DFT results

We ran DFT (r2SCAN) on an In atom (bonded to 5 O; 3.23 Å from the defect) at interstitial H (charge -1; as H on metal; nearest metals Ga at 1.7 Å, In at 1.8 Å, Zn at 2.7 Å, In at 3.2 Å and In at 3.3 Å) in amorphous In-Ga-Zn oxide (In:Ga:Zn = 3:1:1) (remark: such values missed their lab check, which had only other elements; a learned potential made the glass; usually not the lowest form at this charge) and found that its nuclear quadrupole interaction constant C_Q(¹¹⁵In) is -267 MHz and its ηQ is 0.86.
Experimentally, Si (Fd-3m) has a defect level below the conduction band of 0.033 eV (for Li, 300 K, donor). Experimentally, Si (diamond, Fd-3m) has a defect level below the conduction band of 0.033 eV (for Li, donor). We ran hybrid DFT (HSE06) on a Li(Si) center in diamond cubic silicon (Fd-3m) and found that its E(0/1+) - E_VBM is 0.18 eV, its E_CBM - E(0/1+) is 0.96 eV, its E(1-/0) - E_VBM is 0.58 eV and its E_CBM - E(1-/0) is 0.56 eV.
When polar orthorhombic (Pca21) ZrO2 with Ti on 18.8% of the cation sites (stress-free, one quasi-random Zr26Ti6O64 cell, lowest unconstrained path found for polarization reversal in 32 formula units) is calculated with HSE06 on r2SCAN+rVV10 geometries (remark: the saddle is unconfirmed), the calculated VBM–CBM gap (at the transition state) is 4.66 eV.
We ran transition-state theory on optB88-vdW//r2SCAN+rVV10 on the reaction O-[C4H12NSi]* + Hf(NEtMe)4 → O-Hf(NEtMe)3* + [C4H12NSi]NEtMe (Hf(NEtMe)4 = tetrakis(ethylmethylamido)hafnium) at a full inhibitor layer of bis(dimethylamino)dimethylsilane (bound by SiMe2(NMe2)2 + H* → SiC4H12N* + C2H7N; 2.1 per nm²) on amorphous SiO2 with 4.1 OH per nm² (1.45 nm² cell, gas at 10 Pa) (remark: not checked against measurements; an unconfirmed saddle; one patch of a glass that a learned potential made; the slab has a lower form; with estimated vibrations) and found that its decadic logarithm of the rate coefficient in s⁻¹ for reaction out of the adsorbed state at 250 °C is -14.0.
When the gas-phase reaction In(NMe2)3 + H2O → In(NMe2)2(OH) + HNMe2 is calculated with transition-state theory on CCSD(T)//PBE0-D3(BJ) (remark: not checked against measurements; the saddle lies below the separated products; the reactants first form a complex; the barrier from the reactants' complex may be much higher), the decadic logarithm of the rate per molecule (s⁻¹) at T = 200 °C with 100 Pa of the co-reactant is 6.6, the decadic logarithm of the rate per molecule (s⁻¹) at T = 300 °C with 100 Pa of the co-reactant is 5.9 and the decadic logarithm of the rate per molecule (s⁻¹) at T = 400 °C with 100 Pa of the co-reactant is 5.4.
When non-defect O atom near the interface of a-In3GaZn2O8 with an a-HfO2 overlayer (2.0 Å into the amorphous HfO2 from interface 1, total charge +1, reaction: O-H → H on another O, sought towards the channel's middle) is calculated with HISS (remark: one path at one site in one model; a higher saddle may be missing; more than one step, with one saddle converged; the end differs between HSE06 and r2SCAN; not checked against measurements), the Ea,rev is 0.74 eV.
We ran harmonic transition-state theory on optB88-vdW//rev-vdW-DF2 on MoO2Cl2(a) → MoOCl2(a) + O(a) on the Mo(110) surface with a preadsorbed hydrogen density of 5.3 atoms/nm² (1.12 nm² cell) (remark: the same calculation in rev-vdW-DF2 missed its lab check on clean surfaces' barriers; may be too fast, as any rise to the separated fragments isn't counted) and found that its log10 of the reactive sticking probability at 300 °C, assuming no blocking by the layer is 0.0.
We ran DFT (r2SCAN) on a Zn atom (bonded to 4 O; 3.24 Å from the defect) at interstitial H (charge -1; as a hydroxyl; nearest metals Zn at 2.6 Å, In at 2.7 Å, Ga at 2.7 Å, Zn at 2.8 Å and Ga at 2.9 Å) in low-density a-InGaZnO4 model with ρ = 4.75 g·cm⁻³ (remark: such values missed their lab check; a learned potential made the glass; metals trap two of the electrons, and in HSE06 such forms are almost never as stable as charge +1; includes a lasting rearrangement of the glass) and found that its ⁶⁷Zn quadrupole coupling C_Q (eQV_zz/h) is 30.0 MHz and its ηQ is 0.52.
When one Kr atom in glassy Si2N2O (at one cell's bottleneck, in a ring of 6 Si, 3 N and 3 O atoms, centred 1.46 Å from the nearest atom of the undisturbed glass, closest contact Kr to Si 2.24 Å) is calculated with rev-vdW-DF2 on r2SCAN+rVV10 geometries (remark: not checked against measurements; a learned potential made the glass; bonds of the glass change; counted from a lower form of the glass), the Ea for diffusion (highest transition state on the easiest route through the glass vs. the most stable site) is 6.64 eV.
We ran ωB97M-V/C-PCM//B3LYP-D4 with no outer waters and a literature proton hydration energy on the aqueous equilibrium [Zn(H2O)6]²⁺ ⇌ [Zn(OH)(H2O)5]⁺ + H⁺ (remark: the same calculation in ωB97M-V/SMD missed its lab check) and found that its negative base-10 logarithm of the acid dissociation constant at 25 °C is 7.1.
When the gas-phase reaction SiCl2(CH3)2 → SiCl(CH2)(CH3) + HCl is calculated with transition-state theory on CCSD(T)//PBE0-D3(BJ) with Lindemann falloff (remark: the same calculation in ωB97M-V missed its lab check on main-group rates), the log10 k(T, p) in s⁻¹ for T = 300 °C, p = 100 Pa, bath gas N2 is -16.1.
We ran DFT (r2SCAN) on a regular Si-O bond near the interface of HfO2/SiO2 on Si0.75Ge0.25(001) strained to Si (0.5 Å into the amorphous SiO2 from interface 1, the upper (001) face of Si0.75Ge0.25 against SiO2, total charge 0, reaction: Si-O + H2 → Si-H + H-O) (remark: one path at one site in one model; may include a change elsewhere in the stack; the reactants have a lower arrangement; not checked against measurements) and found that its forward energy barrier is 1.94 eV and its reaction energy is 1.04 eV.